Simulation summary

crystal  space group  method  remark  energy relative to the P6/mmm structure [meV/atom]
tungsten trisulfide (WS3)  P4/ncc  DFT (r2SCAN)  doubtful: it includes the strain energy of another functional's geometry  -312.2